First-principles data

Formula & Space group & Method & Remark & Result \\
\hline
cubic Ir1 Mo6 Pt1 & Pm-3 & r²SCAN+rVV10 & doubtful: it includes the strain energy of another functional's geometry & enthalpy of mixing ΔH_mix from the Pm-3n end members Mo3Ir and Mo3Pt 9.717 meV/atom \\
cubic Fe1 La1 O6 Ra2 & Fm-3m & HSE06 & not the ground state & lowest ω_opt(Γ) (< 0 if imaginary) 86.03 cm⁻¹ \\